Calculated properties

Compound & Space group & Functional & Remark & Result \\
\hline
InGa5TeSe2S3 & Cm & r²SCAN+D3(BJ) & - & mass density 4.685 g/cc; ⟨d$_{NN}$⟩ 2.407 Å; a-axis lattice constant 16.42 Å; cell length b 3.769 Å; cell length c 12.12 Å; lattice angle β of the conventional cell 127.0 deg \\
monoclinic SrCaYO$_{3}$ & C2/m & DFT (r2SCAN) & - & mass density 4.951 g/cc; ⟨d$_{NN}$⟩ 2.403 Å; a-axis lattice constant 18.15 Å; cell length b 3.455 Å; cell length c 5.996 Å; lattice angle β of the conventional cell 109.3 deg \\
tetragonal ordered Ba$_{2}$Sr$_{0.25}$Ca$_{0.75}$NBi & I4/mmm & DFT (r2SCAN) & - & mass density 5.847 g/cc; ⟨d$_{NN}$⟩ 2.861 Å; a-axis lattice constant 11.11 Å; cell length c 10.12 Å; mean Sr–neighbor distance (2 nearest neighbors) 2.648 Å; mean Ca–neighbor distance (2 nearest neighbors) 2.490 Å \\
triclinic Ag$_{2}$ZnAsSe$_{3}$S & P1 & DFT (r2SCAN) & - & mass density 5.258 g/cc; ⟨d$_{NN}$⟩ 2.431 Å; a-axis lattice constant 5.949 Å; cell length b 5.992 Å; cell length c 6.911 Å; mean S–neighbor distance (4 nearest neighbors) 2.432 Å \\
monoclinic Ge$_{5}$Se$_{3}$S$_{3}$ & Cm & DFT (PBEsol) & - & mass density 5.119 g/cc; ⟨d$_{NN}$⟩ 2.544 Å; a-axis lattice constant 6.480 Å; cell length b 11.25 Å; cell length c 6.557 Å; lattice angle β of the conventional cell 109.1 deg \\
triclinic ordered CuTe$_{0.25}$Se$_{0.25}$S$_{0.5}$ & P1 & DFT (PBEsol) & - & mass density 5.883 g/cc; ⟨d$_{NN}$⟩ 2.281 Å; a-axis lattice constant 5.261 Å; cell length b 7.667 Å; cell length c 8.650 Å; mean Te–neighbor distance (4 nearest neighbors) 2.555 Å \\
monoclinic ordered Ta$_{0.5}$Nb$_{1.5}$TiPt & C2 & DFT (r2SCAN) & - & mass density 11.70 g/cc; ⟨d$_{NN}$⟩ 2.623 Å; a-axis lattice constant 7.225 Å; cell length b 7.204 Å; cell length c 5.157 Å; lattice angle β of the conventional cell 90.04 deg \\
monoclinic ordered Cs$_{0.5}$Rb$_{0.5}$Na$_{2}$As$_{0.5}$P$_{0.5}$ & C2 & hybrid DFT (HSE06) & - & mass density 2.701 g/cc; ⟨d$_{NN}$⟩ 3.133 Å; a-axis lattice constant 10.05 Å; cell length b 14.70 Å; cell length c 8.552 Å; lattice angle β of the conventional cell 126.0 deg \\
trigonal PtSeS & P3m1 & r²SCAN+D3(BJ) & - & mass density 8.626 g/cc; ⟨d$_{NN}$⟩ 2.441 Å; mean Se–neighbor distance (3 nearest neighbors) 2.484 Å; mean S–neighbor distance (3 nearest neighbors) 2.419 Å \\
tetragonal W$_{8}$Cr & I4/mmm & DFT (r2SCAN) & - & mass density 18.16 g/cc; ⟨d$_{NN}$⟩ 2.696 Å; a-axis lattice constant 9.409 Å; cell length c 3.145 Å; mean W–neighbor distance (8 nearest neighbors) 2.723 Å \\
orthorhombic Sc$_{4}$PS$_{2}$ & Cmcm & DFT (r2SCAN) & - & mass density 3.473 g/cc; ⟨d$_{NN}$⟩ 2.516 Å; a-axis lattice constant 3.643 Å; cell length b 11.92 Å; cell length c 12.11 Å; mean P–neighbor distance (6 nearest neighbors) 2.711 Å \\
monoclinic Ba$_{2}$LuInO$_{5}$ & Cm & hybrid DFT (HSE06) & - & mass density 6.776 g/cc; ⟨d$_{NN}$⟩ 2.209 Å; a-axis lattice constant 12.08 Å; cell length b 4.373 Å; cell length c 6.370 Å; lattice angle β of the conventional cell 110.2 deg \\
monoclinic Ba$_{4}$Ca$_{3}$MgGe$_{4}$ & Pm & hybrid DFT (HSE06) & - & mass density 4.206 g/cc; ⟨d$_{NN}$⟩ 3.169 Å; a-axis lattice constant 8.479 Å; cell length b 4.998 Å; cell length c 9.172 Å; lattice angle β of the conventional cell 91.15 deg \\
monoclinic Mn$_{3}$Fe$_{9}$CoNi$_{2}$ & Cm & DFT (PBEsol) & doubtful & mass density 9.180 g/cc; ⟨d$_{NN}$⟩ 2.399 Å; a-axis lattice constant 4.200 Å; cell length b 7.274 Å; cell length c 10.09 Å; lattice angle β of the conventional cell 97.98 deg \\
Ba2Ga2Al2Se7S & Cm & DFT (r2SCAN) & - & mass density 4.323 g/cc; ⟨d$_{NN}$⟩ 2.512 Å; a-axis lattice constant 11.44 Å; cell length b 11.42 Å; cell length c 6.193 Å; lattice angle β of the conventional cell 90.48 deg \\
Sc8TeS3 & I4mm & DFT (PBEsol) & - & mass density 3.835 g/cc; ⟨d$_{NN}$⟩ 2.620 Å; a-axis lattice constant 5.295 Å; cell length c 18.02 Å; mean S–neighbor distance (6 nearest neighbors) 2.667 Å; mean Te–neighbor distance (6 nearest neighbors) 2.761 Å \\
Al5As2P2Sb & Imm2 & DFT (r2SCAN) & - & mass density 3.378 g/cc; ⟨d$_{NN}$⟩ 2.423 Å; a-axis lattice constant 4.022 Å; cell length b 20.11 Å; cell length c 5.692 Å; mean As–neighbor distance (4 nearest neighbors) 2.463 Å \\
Pb6STe4Se & Cm & hybrid DFT (HSE06) & doubtful: the cells may differ in a second way, such as a distortion that only some of them made, so their differences needn't come from the stated change & mass density 7.979 g/cc; ⟨d$_{NN}$⟩ 3.081 Å; cell length c 7.822 Å \\
monoclinic MgBeHg$_{8}$S$_{4}$Se$_{6}$ & C2 & DFT (r2SCAN) & - & mass density 7.045 g/cc; ⟨d$_{NN}$⟩ 2.510 Å; a-axis lattice constant 5.958 Å; cell length b 29.76 Å; cell length c 5.957 Å; lattice angle β of the conventional cell 90.01 deg \\
monoclinic Mg$_{6}$Si$_{2}$SO & C2/m & DFT (r2SCAN) & - & mass density 2.338 g/cc; ⟨d$_{NN}$⟩ 2.282 Å; a-axis lattice constant 10.89 Å; cell length b 6.026 Å; cell length c 6.425 Å; lattice angle β of the conventional cell 122.6 deg \\
Si4AsN3O2 & P1 & hybrid DFT (HSE06) & - & mass density 3.228 g/cc; ⟨d$_{NN}$⟩ 1.728 Å; a-axis lattice constant 5.164 Å; cell length b 5.175 Å; cell length c 5.610 Å; mean N–neighbor distance (3 nearest neighbors) 1.760 Å \\
rhombohedral ordered Ba$_{0.5}$Sr$_{0.375}$Ca$_{0.125}$Te & R-3m & DFT (r2SCAN) & - & mass density 4.841 g/cc; ⟨d$_{NN}$⟩ 3.376 Å; a-axis lattice constant 9.681 Å; cell length c 23.75 Å; mean Sr–neighbor distance (6 nearest neighbors) 3.368 Å; mean Ca–neighbor distance (6 nearest neighbors) 3.312 Å \\
HfSb3 & Cmcm & DFT (r2SCAN) & - & mass density 9.132 g/cc; ⟨d$_{NN}$⟩ 2.904 Å; a-axis lattice constant 3.960 Å; cell length b 10.45 Å; cell length c 9.558 Å; mean Sb–neighbor distance (3 nearest neighbors) 2.981 Å \\
BaSrIn4O8 & Pm & hybrid DFT (HSE06) & - & mass density 6.322 g/cc; ⟨d$_{NN}$⟩ 2.220 Å; a-axis lattice constant 6.337 Å; cell length b 4.317 Å; cell length c 7.950 Å; lattice angle β of the conventional cell 101.2 deg \\
monoclinic SiGe$_{2}$Sb$_{3}$Te$_{9}$ & Cm & rev-vdW-DF2 & - & mass density 6.270 g/cc; ⟨d$_{NN}$⟩ 2.910 Å; a-axis lattice constant 7.145 Å; cell length b 12.36 Å; cell length c 10.40 Å; lattice angle β of the conventional cell 103.3 deg \\
trigonal Zr$_{3}$N & P-31c & DFT (r2SCAN) & - & mass density 6.485 g/cc; ⟨d$_{NN}$⟩ 2.266 Å; a-axis lattice constant 5.729 Å; cell length c 10.37 Å; mean N–neighbor distance (6 nearest neighbors) 2.266 Å \\
rhombohedral Sb$_{4}$SiSe$_{7}$S & R3m & hybrid DFT (HSE06) & - & mass density 4.922 g/cc; ⟨d$_{NN}$⟩ 2.520 Å; a-axis lattice constant 8.052 Å; cell length c 19.83 Å; average nearest-neighbor distance for selenium atoms 2.527 Å; average nearest-neighbor distance for sulfur atoms 2.109 Å \\
tetragonal ordered TaPtAl$_{0.5}$In$_{0.5}$ & P-4m2 & hybrid DFT (HSE06) & - & mass density 12.97 g/cc; ⟨d$_{NN}$⟩ 2.635 Å; mean Al–neighbor distance (4 nearest neighbors) 2.607 Å; mean In–neighbor distance (4 nearest neighbors) 2.692 Å \\
MoCu5 & P2/m & DFT (r2SCAN) & - & mass density 9.303 g/cc; ⟨d$_{NN}$⟩ 2.498 Å; mean Mo–neighbor distance (12 nearest neighbors) 2.647 Å \\
monoclinic ordered La$_{2}$Rh$_{2}$In$_{0.5}$Ga$_{0.5}$ & C2/m & DFT (r2SCAN) & - & mass density 8.411 g/cc; ⟨d$_{NN}$⟩ 2.740 Å; a-axis lattice constant 9.762 Å; cell length b 6.022 Å; cell length c 7.736 Å; lattice angle β of the conventional cell 90.24 deg \\
Al3In2P2Sb3 & Imm2 & DFT (r2SCAN) & - & mass density 4.442 g/cc; ⟨d$_{NN}$⟩ 2.505 Å; a-axis lattice constant 4.300 Å; cell length b 21.18 Å; cell length c 6.057 Å; mean In–neighbor distance (4 nearest neighbors) 2.705 Å \\
triclinic Te$_{5}$S & P1 & r²SCAN+D3(BJ) & - & mass density 5.630 g/cc; ⟨d$_{NN}$⟩ 2.650 Å; a-axis lattice constant 4.444 Å; cell length b 7.101 Å; cell length c 7.278 Å; mean S–neighbor distance (2 nearest neighbors) 2.486 Å \\